compound	symmetry	method	average net Bader charge per Ba atom [e]	average net Bader charge per Cd atom [e]	average net Bader charge per Sb atom [e]	average net Bader charge per F atom [e]
BaCdSbF	P4/nmm, No. 129	r²SCAN+rVV10	1.55	0.29	-0.97	-0.87